First-principles data

1. ordered AgIn$_{0.5}$Ga$_{0.5}$Br$_2$I$_2$ (P1): LDA (remark: doubtful: it includes the strain energy of another functional's geometry) formation energy -0.77 eV per atom